CsSrNbS4 [P21/m]
functional: r2SCAN+rVV10
remark: elastically unstable
elastic constant (C46): -4.5 GPa

MoV [Cmmm]
functional: r2SCAN
elastic constant (C44): 119 GPa
elastic constant (C55): 74.3 GPa
elastic constant (C66): 35.4 GPa